DFT results

1. RuZr4(310) surface [I4/m, no. 87]: r²SCAN surface energy γ 1.75 J/m²
2. GeSi3 [P-4m2, no. 115]: G0W0 from r²SCAN (with r²SCAN's spin-orbit coupling added) calculated minimum direct band gap (G0W0+SOC) 1.31 eV, calculated minimum direct gap minus fundamental gap from G0W0 with spin-orbit coupling 0.28 eV